r2SCAN predicts that BaNbN2O8 (P-3m1) has a density ρ of 4.049 g/cm3, an average nearest-neighbour interatomic distance of 1.546 Å, a lattice parameter along the a axis of 4.931 Å, a lattice parameter c of 7.523 Å and a mean distance between the nitrogen site and the 4 closest atoms of 1.381 Å. PBEsol+DMFT gives Ni4Zn5 (No. 139) a largest long-lived d-shell local moment in the paramagnetic state of 0.065 μB, a largest instantaneous d-shell moment m_inst of 0.918 μB and a quasiparticle mass renormalisation of 1.323. r2SCAN predicts that Y2C3N6 (No. 12) (-1.2% biaxial strain in the (001) plane) (remark: doubtful) has a hole eff. mass (directional harmonic avg.) of 1.563 mₑ. PBEsol predicts that VMoN2 (No. 187) has a Debye characteristic temperature from elastic data of 872.8 K.